We ran r2SCAN meta-GGA on TaNb14Ge (#123) and found that its 400–700 nm absorption cross section per volume of a sphere in water in the small-particle limit is 13 μm²/μm³ and its 700–1350 nm absorption cross section per volume of a sphere in water in the small-particle limit is 3.6 μm²/μm³.
We ran r2SCAN meta-GGA on Ca2AgGe2 (#127) and found that its 400–700 nm absorption cross section per volume of a sphere in water in the small-particle limit is 19 μm²/μm³ and its 700–1350 nm absorption cross section per volume of a sphere in water in the small-particle limit is 5.4 μm²/μm³.
We ran r2SCAN meta-GGA on Zr3RhIrIn3 (#174) and found that its 400–700 nm absorption cross section per volume of a sphere in water in the small-particle limit is 13 μm²/μm³ and its 700–1350 nm absorption cross section per volume of a sphere in water in the small-particle limit is 4.2 μm²/μm³.
We ran r2SCAN meta-GGA on Mg3PdAg2 (#123) and found that its 400–700 nm absorption cross section per volume of a sphere in water in the small-particle limit is 21 μm²/μm³ and its 700–1350 nm absorption cross section per volume of a sphere in water in the small-particle limit is 1.4 μm²/μm³.